DFT results

When a Si atom (bonded to 3 O at 1.61 to 1.62 Å and 1 Si at 2.40 Å; 0.1 Å into the Si from the interface) in a stack of SiO2 on (001)-oriented Si is calculated with HSE06 ΔSCF (remark: atoms' shifts narrowly missed their lab check; one small model of the interface; the frozen core made Si's shifts 12% too large in test molecules), the Si 2p binding energy shift relative to the average inside the Si layer is 2.28 eV.